Simulation summary

We ran r2SCAN+U on WCrCa2O6 (P-1, triclinic) and found that its mean atomic volume is 11.4 Å3/atom.

We ran DFT-PBE on LiTaF6 (Fm-3m) and found that its mean atomic volume is 15.8 Å3/atom.